{"compound": "clean copper (100) surface", "system": "reaction Hf(NEtMe)4 → C12H31HfN4* + H* (by C-H scission; Hf(NEtMe)4 = tetrakis(ethylmethylamido)hafnium), 1.01 nm² periodic slab, gas held at 10 Pa", "method": "transition-state theory on rev-vdW-DF2//r2SCAN+rVV10", "remark": "this method missed its lab check on sticking probabilities; assumes that the H is carried off; crowded by its periodic images", "log10 of the net rate per site in s⁻¹, ignoring competing reactions (150 °C)": 2.7, "log10 of the net rate per site in s⁻¹, ignoring competing reactions (250 °C)": 1.3, "log10 of the net rate per site in s⁻¹, ignoring competing reactions (350 °C)": 0.2, "log10 of the net rate per site in s⁻¹, ignoring competing reactions (450 °C)": -0.5}
{"compound": "clean TiN(100) surface", "system": "reaction [CHO2]* + Mo(CO)6 → [CHO2]Mo(CO)5* + CO at a full inhibitor layer of HCOOH (bound by HCOOH → CHO2* + ½ H2; 5.6 per nm²), 1.78 nm² periodic slab, gas held at 10 Pa", "method": "transition-state theory on r2SCAN+rVV10", "remark": "not checked against measurements; from a constrained structure, not a true saddle; its electronic state is in doubt; with estimated vibrations", "log10 of the net rate per site in s⁻¹, ignoring competing reactions (150 °C)": -19.3, "log10 of the net rate per site in s⁻¹, ignoring competing reactions (250 °C)": -16.0, "log10 of the net rate per site in s⁻¹, ignoring competing reactions (350 °C)": -13.7}
{"compound": "a-HfO₂ with an OH site density of 6.7 sites/nm²", "system": "reaction O-H* + Mo(cht)(CO)3 → O-Mo(CO)3(cht·H)* (Mo(cht)(CO)3 = tricarbonyl(cycloheptatriene)molybdenum), 1.19 nm² periodic slab, gas held at 10 Pa", "method": "transition-state theory on optB88-vdW//r2SCAN+rVV10", "remark": "r2SCAN+rVV10 missed its lab check on sticking probabilities; a higher saddle may lie on the way; a lower path may exist; one patch of a glass that a learned potential made; the product can fall back, so it assumes a further step that takes 1 s; with estimated vibrations", "log10 of the net rate per site in s⁻¹, ignoring competing reactions (150 °C)": -8.2, "log10 of the net rate per site in s⁻¹, ignoring competing reactions (250 °C)": -9.5, "log10 of the net rate per site in s⁻¹, ignoring competing reactions (350 °C)": -10.5, "log10 of the net rate per site in s⁻¹, ignoring competing reactions (450 °C)": -11.3}
{"compound": "clean ruthenium (0001) surface", "system": "reaction HfCl4 → HfCl3* + Cl* at a full inhibitor layer of 1,3-diisopropylimidazol-2-ylidene (bound by IiPr → C9H15N2* + ½ H2; 1.9 per nm²), less one molecule per cell,, 1.57 nm² periodic slab, gas held at 10 Pa", "method": "transition-state theory on rev-vdW-DF2//r2SCAN+rVV10", "remark": "not checked against measurements; the product can fall back, so it assumes a further step that takes 1 s; with estimated vibrations", "log10 of the net rate per site in s⁻¹, ignoring competing reactions (150 °C)": -0.1, "log10 of the net rate per site in s⁻¹, ignoring competing reactions (250 °C)": 0.1, "log10 of the net rate per site in s⁻¹, ignoring competing reactions (350 °C)": 0.1}
{"compound": "clean molybdenum (110) surface", "system": "reaction InCp → In* + C5H5* (InCp = (cyclopentadienyl)indium) at a full inhibitor layer of (dimethylamino)trimethylsilane (bound by SiMe3(NMe2) → SiC5H14N* + ½ H2; 2.0 per nm²), less one molecule per cell,, 1.54 nm² periodic slab, gas held at 10 Pa", "method": "transition-state theory on rev-vdW-DF2//r2SCAN+rVV10", "remark": "not checked against measurements; with estimated vibrations", "log10 of the net rate per site in s⁻¹, ignoring competing reactions (150 °C)": 4.3, "log10 of the net rate per site in s⁻¹, ignoring competing reactions (250 °C)": 4.2, "log10 of the net rate per site in s⁻¹, ignoring competing reactions (350 °C)": 3.9}
{"compound": "Si(100)-(2×1), with one H on each dimer atom, carrying the product of Si-H* + Ru(tmm)(CO)3 → Si-Ru(CO)3(tmm·H)*", "system": "reaction Ru(CO)3(tmm·H)* + H2 → Ru(CO)2(tmm·H)(H2)* + CO, 1.18 nm² periodic slab, gas held at 10 Pa", "method": "transition-state theory on r2SCAN+rVV10", "remark": "not checked against measurements; from a constrained structure, not a true saddle; the precursor's own reaction is doubtful; with estimated vibrations", "log10 of the net rate per site in s⁻¹, ignoring competing reactions (150 °C)": -13.7, "log10 of the net rate per site in s⁻¹, ignoring competing reactions (250 °C)": -10.4, "log10 of the net rate per site in s⁻¹, ignoring competing reactions (350 °C)": -8.2, "log10 of the net rate per site in s⁻¹, ignoring competing reactions (450 °C)": -6.6}
{"compound": "a-Ta₂O₅ with an OH site density of 4.7 sites/nm²", "system": "reaction MoCl5 → MoCl4* + Cl* at a full inhibitor layer of aniline (bound by aniline + OH* → C6H6N* + H2O; 3.9 per nm²), less one molecule per cell,, 1.27 nm² periodic slab, gas held at 10 Pa", "method": "transition-state theory on r2SCAN+rVV10", "remark": "not checked against measurements; a product has no bond to the surface, and might desorb; an unconfirmed saddle; one patch of a glass that a learned potential made; the adsorbed precursor is ionized, so this holds only at about one per cell; the product can fall back, so it assumes a further step that takes 1 s; the slab has a lower form; with estimated vibrations", "log10 of the net rate per site in s⁻¹, ignoring competing reactions (550 °C)": -9.0}
{"compound": "clean tungsten (110) surface", "system": "reaction Hf(NMe2)4 → C8H23HfN4* + H* (by C-H scission; Hf(NMe2)4 = tetrakis(dimethylamido)hafnium) at a full inhibitor layer of benzoic acid (bound by PhCOOH → C7H5O2* + ½ H2; 2.0 per nm²), 1.48 nm² periodic slab, gas held at 10 Pa", "method": "transition-state theory on optB88-vdW//r2SCAN+rVV10", "remark": "not checked against measurements; assumes that the H is carried off; with estimated vibrations", "log10 of the net rate per site in s⁻¹, ignoring competing reactions (150 °C)": -3.0, "log10 of the net rate per site in s⁻¹, ignoring competing reactions (250 °C)": -3.7, "log10 of the net rate per site in s⁻¹, ignoring competing reactions (350 °C)": -4.2}
{"compound": "hydroxylated monoclinic ZrO₂ (-111) surface with a bridging OH density of 4.5 nm⁻²", "system": "reaction O-H* + Mo(cht)(CO)3 → O-Mo(CO)3(cht·H)* (Mo(cht)(CO)3 = tricarbonyl(cycloheptatriene)molybdenum), 1.33 nm² periodic slab, gas held at 10 Pa", "method": "transition-state theory on r2SCAN+rVV10", "remark": "this method missed its lab check on sticking probabilities; a lower, reacted state exists; includes a rearrangement of the surface; the product can fall back, so it assumes a further step that takes 1 s", "log10 of the net rate per site in s⁻¹, ignoring competing reactions (150 °C)": -7.1, "log10 of the net rate per site in s⁻¹, ignoring competing reactions (250 °C)": -8.6, "log10 of the net rate per site in s⁻¹, ignoring competing reactions (350 °C)": -9.6, "log10 of the net rate per site in s⁻¹, ignoring competing reactions (450 °C)": -10.3}
{"compound": "β-Si3N4(0001) with 6.0 OH and 6.0 NH per nm², carrying the product of O-H* + Ru(EtCp)(NC4H4) → O-Ru(EtCp)* + pyrrole", "system": "reaction Ru(EtCp)* + H2 → RuH(EtCp)* + H* (with that H on an atom that held the fragment), 1.50 nm² periodic slab, gas held at 10 Pa", "method": "transition-state theory on rev-vdW-DF2//r2SCAN+rVV10", "remark": "not checked against measurements; the product can fall back, so it assumes a further step that takes 1 s; the slab has a lower form", "log10 of the net rate per site in s⁻¹, ignoring competing reactions (150 °C)": -11.9, "log10 of the net rate per site in s⁻¹, ignoring competing reactions (250 °C)": -11.8, "log10 of the net rate per site in s⁻¹, ignoring competing reactions (350 °C)": -11.7, "log10 of the net rate per site in s⁻¹, ignoring competing reactions (450 °C)": -11.6}
{"compound": "Cu2O(100) with 5.6 bridging OH per nm² (a model of copper's native oxide), carrying the product of O-H* + Mo(NtBu)2(NMe2)2 → O-Mo(NtBu)2(NMe2)* + HNMe2", "system": "reaction Mo(NtBu)2(NMe2)* + H2 → MoH(NtBu)(NHtBu)(NMe2)*, 1.43 nm² periodic slab, gas held at 10 Pa", "method": "transition-state theory on HSE06-D3(BJ)//r2SCAN+rVV10", "remark": "not checked against measurements; a higher saddle may lie on the way; the product can fall back, so it assumes a further step that takes 1 s; with estimated vibrations", "log10 of the net rate per site in s⁻¹, ignoring competing reactions (150 °C)": -16.0, "log10 of the net rate per site in s⁻¹, ignoring competing reactions (250 °C)": -15.2, "log10 of the net rate per site in s⁻¹, ignoring competing reactions (350 °C)": -14.6, "log10 of the net rate per site in s⁻¹, ignoring competing reactions (450 °C)": -14.2}
{"compound": "amorphous SiO2 with 4.1 OH per nm²", "system": "reaction O-[C10H23Si]* + HfCp(NMe2)3 → O-Hf(C5H5)(NMe2)2* + [C10H23Si]NMe2 (HfCp(NMe2)3 = (cyclopentadienyl)tris(dimethylamido)hafnium) at a full inhibitor layer of (dimethylamino)dimethyl(octyl)silane (bound by SiMe2(nOct)(NMe2) + H* → SiC10H23* + C2H7N; 2.8 per nm²), 1.45 nm² cell, gas at 10 Pa", "method": "transition-state theory on rev-vdW-DF2//r2SCAN+rVV10", "remark": "not checked against measurements; a higher saddle may lie on the way; a spectator ligand has slipped on or left its metal; an unconfirmed saddle; one patch of a glass that a learned potential made; the separated products may be too high; the slab has a lower form; with estimated vibrations", "log10 of the net rate per site in s⁻¹, ignoring competing reactions (150 °C)": -41.4, "log10 of the net rate per site in s⁻¹, ignoring competing reactions (250 °C)": -34.4, "log10 of the net rate per site in s⁻¹, ignoring competing reactions (350 °C)": -29.7}